Calculated properties

According to transition-state theory on ωB97M-V//r²SCAN+rVV10, the reaction O-H* + AlH3(NMe3) → O-AlH2(NMe3)* + H2 (AlH3(NMe3) = trihydrido(trimethylamine)aluminium) on methylated amorphous SiO2 (a model of SiOCH), with 2.8 Si-CH3 and 1.4 OH per nm² (1.45 nm² cell, gas at 10 Pa) (remark: r2SCAN+rVV10 missed its lab check on sticking probabilities; one patch of a glass that a learned potential made; the slab may have a lower form) has a log10 of the net rate per site in s⁻¹ at 150 °C, ignoring competing reactions of 1.7, a log10 of the net rate per site in s⁻¹ at 250 °C, ignoring competing reactions of 1.2, a log10 of the net rate per site in s⁻¹ at 350 °C, ignoring competing reactions of 1.0 and a log10 of the net rate per site in s⁻¹ at 450 °C, ignoring competing reactions of 0.8. According to transition-state theory on HSE06-D3(BJ)//r²SCAN+rVV10, the reaction N-[C3H7Cl2Si]* + Hf(NMe2)4 → N-Hf(NMe2)3* + [C3H7Cl2Si]NMe2 (Hf(NMe2)4 = tetrakis(dimethylamido)hafnium) at a full inhibitor layer of trichloro(propyl)silane (bound by Si(nPr)Cl3 + H* → SiC3H7Cl2* + HCl; 2.6 per nm²), less one molecule per cell, on non-crystalline Si$_3$N$_4$ with 4.3 surface NH$_2$ and 4.3 surface NH per square nanometer (1.16 nm² cell, gas at 10 Pa) (remark: not checked against measurements; a higher saddle may lie on the way; from a constrained structure, not a true saddle; its edge-sharing tetrahedra may be unusually reactive; one patch of a glass that a learned potential made; the separated products may be too high; the slab has a lower form; with estimated vibrations) has a log10 of the net rate per site in s⁻¹ at 150 °C, ignoring competing reactions of -34.2, a log10 of the net rate per site in s⁻¹ at 250 °C, ignoring competing reactions of -29.0 and a log10 of the net rate per site in s⁻¹ at 350 °C, ignoring competing reactions of -25.4. At the transition-state theory on r²SCAN+rVV10 level, the reaction Hf(NEtMe)4 → C12H31HfN4* + H* (by C-H scission; Hf(NEtMe)4 = tetrakis(ethylmethylamido)hafnium) at a full inhibitor layer of trimethoxy(propyl)silane (bound by Si(nPr)(OMe)3 → SiC6H15O3* + ½ H2; 1.9 per nm²), less one molecule per cell, on clean Ru(0001) surface (1.57 nm² cell, gas at 10 Pa) (remark: not checked against measurements; assumes that the H is carried off; with estimated vibrations) shows a log10 of the net rate per site in s⁻¹ at 150 °C, ignoring competing reactions of 2.5, a log10 of the net rate per site in s⁻¹ at 250 °C, ignoring competing reactions of 3.9 and a log10 of the net rate per site in s⁻¹ at 350 °C, ignoring competing reactions of 4.0. According to transition-state theory on optB88-vdW//r²SCAN+rVV10, the reaction HfCp(NMe2)3 → C11H22HfN3* + H* (by C-H scission; HfCp(NMe2)3 = (cyclopentadienyl)tris(dimethylamido)hafnium) at a full inhibitor layer of methanesulfonic acid (bound by MeSO3H → CH3SO3* + ½ H2; 6.1 per nm²) on clean W(110) surface (1.48 nm² cell, gas at 10 Pa) (remark: not checked against measurements; a product has no bond to the surface, and might desorb; an inhibitor lifts off the surface, over an unknown barrier; an unconfirmed saddle; assumes that the H is carried off; includes a rearrangement of the surface; the inhibitors move aside, over an unknown barrier; with estimated vibrations) has a log10 of the net rate per site in s⁻¹ at 150 °C, ignoring competing reactions of -9.5, a log10 of the net rate per site in s⁻¹ at 250 °C, ignoring competing reactions of -9.0 and a log10 of the net rate per site in s⁻¹ at 350 °C, ignoring competing reactions of -8.7.